HSE06+D3(BJ) predicts that Mo substituting for Ta (Mo<sub>Ta</sub>) in TaS<sub>2</sub> (R-3m) (1 in 8) has a ΔE<sub>sub</sub> of 1.72 eV.
r2SCAN+D4 predicts that Te substituting for Se (Te<sub>Se</sub>) in Cd<sub>3</sub>S<sub>2</sub>Se (Fdd2) (1 in 4) has a ΔE<sub>sub</sub> of 0.56 eV.